With harmonic transition-state theory on RPBE//rev-vdW-DF2, we obtain for the reaction Ru(Cp)* + O* → Ru(cyclo[CCHCHCHCH])* + OH* on Ru(10-11) a log10 of the forward rate constant in s⁻¹ at 200 °C, per site at unit coverages of -6.9, a log10 of the forward rate constant in s⁻¹ at 300 °C, per site at unit coverages of -3.6, a log10 of the forward rate constant in s⁻¹ at 400 °C, per site at unit coverages of -1.2 and a lg(k_rev/s⁻¹) at 300 °C, site-normalised, unit coverages of 6.4.
With harmonic transition-state theory on RPBE//rev-vdW-DF2, we obtain for *CCHC(C)O + *O → *CCC(C)O + *OH on Mo(321) a log10 of the forward rate constant in s⁻¹ at 200 °C, per site at unit coverages of -5.4, a log10 of the forward rate constant in s⁻¹ at 300 °C, per site at unit coverages of -2.1, a log10 of the forward rate constant in s⁻¹ at 400 °C, per site at unit coverages of 0.2 and a lg(k_rev/s⁻¹) at 300 °C, site-normalised, unit coverages of 3.3.